First-principles data

transition-state theory on optB88-vdW//r2SCAN+rVV10 predicts that HfCl4 adsorbed on a full inhibitor layer of diethyl sulfide (bound by Et2S → C2H5S* + C2H5*; 2.7 per nm²) on W (110), bare (1.48 nm² of surface per supercell) (remark: not checked against measurements; with estimated vibrations) has an Arrhenius Ea for molecular desorption at 250 °C of 0.52 eV, a log10(k_des/s⁻¹) for molecular desorption at 150 °C of 10.3, a log10(k_des/s⁻¹) for molecular desorption at 250 °C of 11.5 and a log10(k_des/s⁻¹) for molecular desorption at 350 °C of 12.3.
transition-state theory on optB88-vdW//r2SCAN+rVV10 gives (benzene)(1,3-cyclohexadiene)ruthenium adsorbed on a full inhibitor layer of acetylacetone (enol) (bound by Hacac → C5H7O2* + ½ H2; 2.5 per nm²), less one molecule per cell, on bare Ru(0001) (1.57 nm² cell) (remark: not checked against measurements; with estimated vibrations) an Arrhenius Ea for molecular desorption at 250 °C of 0.87 eV, a log10(k_des/s⁻¹) for molecular desorption at 150 °C of 7.5, a log10(k_des/s⁻¹) for molecular desorption at 250 °C of 9.5 and a log10(k_des/s⁻¹) for molecular desorption at 350 °C of 10.8.
transition-state theory on ωB97M-V//r2SCAN+rVV10 gives benzoic acid adsorbed on non-crystalline Si3N4 with 4.3 surface NH2 and 4.3 surface NH per square nanometer (1.16 nm² of surface per supercell) (remark: not checked against measurements; one patch of a glass that a learned potential made; the slab has a lower form) an Arrhenius Ea for molecular desorption at 250 °C of 1.09 eV, a log10(k_des/s⁻¹) for molecular desorption at 150 °C of 5.3, a log10(k_des/s⁻¹) for molecular desorption at 250 °C of 7.8, a log10(k_des/s⁻¹) for molecular desorption at 350 °C of 9.5 and a log10(k_des/s⁻¹) for molecular desorption at 450 °C of 10.7.
transition-state theory on optB88-vdW//r2SCAN+rVV10 predicts that WF6 adsorbed on bare TiN(100) (1.16 nm² cell) (remark: not checked against measurements) has an Arrhenius Ea for molecular desorption at 250 °C of 3.09 eV, a log10(k_des/s⁻¹) for molecular desorption at 150 °C of -18.8, a log10(k_des/s⁻¹) for molecular desorption at 250 °C of -11.7, a log10(k_des/s⁻¹) for molecular desorption at 350 °C of -7.0 and a log10(k_des/s⁻¹) for molecular desorption at 450 °C of -3.5.
transition-state theory on ωB97M-V//r2SCAN+rVV10 predicts that HfCl4 adsorbed on a full inhibitor layer of 1,3-dimethylimidazol-2-ylidene (bound by IMe + H* → C5H9N2*; 0.7 per nm²) on a-SiO2 slab with 4.1 surface OH per nm² (1.45 nm² of surface per supercell) (remark: not checked against measurements; one patch of a glass that a learned potential made; the slab has a lower form; with estimated vibrations) has an Arrhenius Ea for molecular desorption at 250 °C of 2.53 eV, a log10(k_des/s⁻¹) for molecular desorption at 150 °C of -12.1, a log10(k_des/s⁻¹) for molecular desorption at 250 °C of -6.4 and a log10(k_des/s⁻¹) for molecular desorption at 350 °C of -2.5.
transition-state theory on rev-vdW-DF2//r2SCAN+rVV10 gives tetrakis(dimethylamido)hafnium adsorbed on a full inhibitor layer of trimethoxy(propyl)silane (bound by Si(nPr)(OMe)3 + H* → SiC5H13O2* + CH4O; 2.5 per nm²), less one molecule per cell, on a-HfO2 slab with 6.7 surface OH per nm² (1.19 nm² of surface per supercell) (remark: not checked against measurements; one patch of a glass that a learned potential made; with estimated vibrations) an Arrhenius Ea for molecular desorption at 250 °C of 0.68 eV, a log10(k_des/s⁻¹) for molecular desorption at 150 °C of 11.0 and a log10(k_des/s⁻¹) for molecular desorption at 250 °C of 12.6.
transition-state theory on rev-vdW-DF2//r2SCAN+rVV10 gives MoO2Cl2 adsorbed on a full inhibitor layer of ethanol (bound by EtOH → C2H5O* + ½ H2; 5.9 per nm²) on Mo (110), bare (1.54 nm² of surface per supercell) (remark: not checked against measurements; it binds more strongly between the inhibitors; the adsorbed precursor is ionized, so this holds only at about one per cell; with estimated vibrations) an Arrhenius Ea for molecular desorption at 400 °C of 0.90 eV, a log10(k_des/s⁻¹) for molecular desorption at 250 °C of 7.8, a log10(k_des/s⁻¹) for molecular desorption at 400 °C of 9.7 and a log10(k_des/s⁻¹) for molecular desorption at 550 °C of 10.9.
transition-state theory on optB88-vdW//r2SCAN+rVV10 predicts that methoxytrimethylsilane adsorbed on amorphous Al2O3 with 7.2 OH per nm² (1.11 nm² cell) (remark: not checked against measurements; one patch of a glass that a learned potential made; the slab has a lower form) has an Arrhenius Ea for molecular desorption at 250 °C of 1.13 eV, a log10(k_des/s⁻¹) for molecular desorption at 150 °C of 5.4, a log10(k_des/s⁻¹) for molecular desorption at 250 °C of 8.0, a log10(k_des/s⁻¹) for molecular desorption at 350 °C of 9.8 and a log10(k_des/s⁻¹) for molecular desorption at 450 °C of 11.0.